DFT results

Ti<sub>3</sub>SiC<sub>2</sub> [P6<sub>3</sub>/mmc], neutral carbon vacancy defect, removed C referred to the pure element; PBEsol on rescaled r²SCAN geometries (remark: not checked against measurements); formation energy 2.41 eV